DFT results

According to r2SCAN+SOC, the (010) surface of Y6PtZn5 [Cmmm] (14.9 Å film) (remark: doubtful: it includes the strain energy of another functional's geometry) has a surface formation energy of 1.2 J m-2.

According to GGA-PBEsol, Bi2Rh2Sr(010) surface [P21/m] (7.1-Å-thick slab) has a surface formation energy of 0.8 J m-2.

At the r2SCAN+rVV10 level, the (100) surface of Ni8SnAs2 [P-1] (8.2 Å film) (remark: doubtful: it includes the strain energy of another functional's geometry) shows a surface formation energy of 1.7 J m-2.

According to BEEF-vdW, Ti3Se(110) surface [I-4] (14.2-Å-thick slab) (remark: doubtful: it includes the strain energy of another functional's geometry) has a surface formation energy of 1.5 J m-2.